A surface Co atom (bonded to 7 Si, and to Ti of the adsorbate; 0.5 Å below the adsorbate-free surface's top heavy atom) beside intact adsorbed TiF4 on clean CoSi₂(111) surface with Si–Co–Si trilayer termination (coverage 0.91 per nm²) was studied in r2SCAN+rVV10, where its distance from Co to its nearest bonded Si neighbour equals 2.27 Å, its largest bond length d(Co–Si) equals 2.40 Å and its length of the Co-Ti bond to the adsorbed species equals 2.45 Å.